clean AlN(000-1)-(2×2) surface with Al adatoms, reaction AsH3(g) → AsH2* + H* (dissociative adsorption; AsH2 goes to the Al adatom and H to the N rest atom) at an adatom and the nearest rest atom (bare Al and bare N), surface supercell of 1.00 nm² / r2SCAN+rVV10 / new As-Al bond length in the product: 2.43 Å / new H-N bond length in the product: 1.02 Å